formula; symmetry; system; theory; remark; result
α-PbO; -; +1.6% uniaxial strain along [100], other dimensions held; r²SCAN+rVV10; -; "energy relative to the unstrained structure 1.170 meV atom⁻¹; uniaxial tensile stress (negative in compression) 1.167 GPa"
Th2NAsO; P3m1; +1.5% biaxial strain in the (0001) plane; PET-MAD-S 1.6 (machine-learned potential); -; "energy relative to the unstrained structure 5.476 meV atom⁻¹; mean biaxial stress (tension positive) 2.880 GPa"
AlNbO4; I-4m2; -1% biaxial strain in the (001) plane; PET-OMat-S (machine-learned potential); -; "energy relative to the unstrained structure 2.464 meV atom⁻¹; mean biaxial stress (tension positive) -3.285 GPa"
Sn2Ge5Si; P3m1; -1.5% uniaxial strain along [0001]; AM05; -; "energy relative to the unstrained structure 2.080 meV atom⁻¹; uniaxial tensile stress (negative in compression) -1.734 GPa"
wurtzite BeSe; -; +3% shear strain between [1-100] and [11-20]; DFT (r2SCAN); -; "energy relative to the unstrained structure 2.741 meV atom⁻¹; shear component of the stress tensor 1.693 GPa"
Sn3Si2Ge; Imm2; -1.5% biaxial strain in the (001) plane, other dimensions held; GFN1-xTB (tight binding); -; "energy relative to the unstrained structure 5.880 meV atom⁻¹; mean biaxial stress (tension positive) -2.340 GPa"
SnGe5Si2; Cmm2; +1.5% biaxial strain in the (001) plane; DFT (r2SCAN); -; "energy relative to the unstrained structure 4.347 meV atom⁻¹; mean biaxial stress (tension positive) 1.929 GPa"
SiP; R3m; +3% uniaxial strain along [1-100], other dimensions held; rev-vdW-DF2; -; "energy relative to the unstrained structure 9.407 meV atom⁻¹; uniaxial tensile stress (negative in compression) 4.818 GPa"
Ge3Si7; R3m; +1.5% biaxial strain in the (0001) plane; MACE-MPA-0 (machine-learned potential); -; "energy relative to the unstrained structure 5.269 meV atom⁻¹; mean biaxial stress (tension positive) 2.581 GPa"
W; Pm-3n; +1.2% biaxial strain in the (110) plane; EAM (force field); -; "energy relative to the unstrained structure 4.378 meV atom⁻¹; mean biaxial stress (tension positive) 3.940 GPa"
SrCu3O4; Cmmm; -1.5% uniaxial strain along [010]; DFT (PBEsol); doubtful; "energy relative to the unstrained structure 2.191 meV atom⁻¹; uniaxial tensile stress (negative in compression) -3.550 GPa"
GePb2Si2C4Sn; P1; +1% uniaxial strain along [001]; DFT (r2SCAN); -; "energy relative to the unstrained structure 1.088 meV atom⁻¹; uniaxial tensile stress (negative in compression) 2.147 GPa"
YSF; Pnma; -3% biaxial strain in the (001) plane; PET-MAD-S 1.6 (machine-learned potential); -; "energy relative to the unstrained structure 14.25 meV atom⁻¹; mean biaxial stress (tension positive) -3.937 GPa"
InBiO2; P63/mmc; -2.4% biaxial strain in the (11-20) plane; PET-OMat-S (machine-learned potential); -; "energy relative to the unstrained structure 12.94 meV atom⁻¹; mean biaxial stress (tension positive) -5.196 GPa"
Sc4In3N7; R3m; -3% uniaxial strain along [0001]; DFT (PBEsol); -; "energy relative to the unstrained structure 11.21 meV atom⁻¹; uniaxial tensile stress (negative in compression) -10.06 GPa"
InGa3P3As; R3m; -0.5% biaxial strain in the (0001) plane; rVV10; -; "energy relative to the unstrained structure 0.574 meV atom⁻¹; mean biaxial stress (tension positive) -0.733 GPa"